Computed values

With r²SCAN+rVV10, we obtain for P21/c Hf0.5Zr0.5O2 with 3.12% of the cations replaced by Sr, charge-balanced by O vacancies at 1.56% site concentration (clamped to the polar phase's (111) plane at 0% biaxial strain, in its own lowest orientation, one quasi-random Zr16Hf15SrO63 cell) (remark: the monoclinic phase is strongly distorted) a mean Sr charge state from Bader partitioning, positive for electron loss of 1.60 e, a mean Hf charge state from Bader partitioning, positive for electron loss of 2.72 e, a mean Zr charge state from Bader partitioning, positive for electron loss of 2.69 e and a mean O charge state from Bader partitioning, positive for electron loss of -1.36 e.

With r²SCAN+rVV10, we obtain for antipolar orthorhombic (Pbca) ZrO2 with Sr on 3.12% of the cation sites and compensating vacancies on 1.56% of the O sites (clamped to the polar phase's (001) plane at -1% biaxial strain, in its own lowest orientation, one quasi-random Zr31SrO63 cell) a mean Sr charge state from Bader partitioning, positive for electron loss of 1.59 e, a mean Zr charge state from Bader partitioning, positive for electron loss of 2.68 e and a mean O charge state from Bader partitioning, positive for electron loss of -1.35 e.

Calculations on polar orthorhombic (Pca21) HfO2 with Sr on 3.12% of the cation sites and compensating vacancies on 1.56% of the O sites ((001) film at +1% biaxial strain, one quasi-random Hf31SrO63 cell) with r²SCAN+rVV10 yield a mean Sr charge state from Bader partitioning, positive for electron loss of 1.59 e, a mean Hf charge state from Bader partitioning, positive for electron loss of 2.73 e and a mean O charge state from Bader partitioning, positive for electron loss of -1.37 e.

With r²SCAN+rVV10, we obtain for polar orthorhombic (Pca21) HfO2 with Sr on 6.25% of the cation sites and compensating vacancies on 3.12% of the O sites ((001) film at -2% biaxial strain, one quasi-random Hf30Sr2O62 cell) a mean Sr charge state from Bader partitioning, positive for electron loss of 1.59 e, a mean Hf charge state from Bader partitioning, positive for electron loss of 2.71 e and a mean O charge state from Bader partitioning, positive for electron loss of -1.36 e.